The (11-22) surface of Zr5TiN6 (space group P63/mcm) was studied in r2SCAN meta-GGA, where its surface energy equals 2.07 J/m².